DFT results

Task: estimate the WC result for TiV2Mn in Immm.
Answer: calculated band gap 0.00 eV

Q: What does SevenNet-l3i5 (machine-learned potential) give for BiMg2PO6 in Cmcm?
A: The enthalpy of formation is -2.30 eV/atom.

Q: What does hybrid DFT (HSE06) give for ZnMg2O3 in P4/nmm?
A: The calculated band gap is 4.11 eV.

Q: What does TASK give for PtPd2MnO6 in Cmmm ((001) in-plane biaxial strain of -0.75%)?
A: The magnetic moment per atom is 0.48 Bohr magnetons per atom.